| Compound | System | Method | Remark | Core-level Rh 3d5/2 binding energy (from the Fermi level, calibrated to one measured line) [eV] | Core-level Rh 3d5/2 binding-energy shift (relative to the substrate's own line) [eV] | Initial-state part of the Rh 3d5/2 shift (relative to the substrate's own line) [eV] | Final-state (screening) part of the Rh 3d5/2 shift (relative to the substrate's own line) [eV] |
|---|---|---|---|---|---|---|---|
| pristine Rh(111) | surface Rh atom (bonded to 9 Rh, and to Si of the adsorbate; level with the adsorbate-free surface's top heavy atom) beside intact adsorbed SiH(NMe2)3, coverage 1.01 per nm² | r2SCAN ΔSCF on r2SCAN+rVV10 geometries | its lab check passed, but had no case like this; partly dissociated, with a bond stretched by over 18%; at best metastable, as a reacted form is lower | 307.07 | -0.15 | -0.43 | 0.28 |